Within DFT-HSE06, beta-Al2TiO5 (+1.2% (001) biaxial strain) is found to have a calculated band-gap energy of 4.6 eV.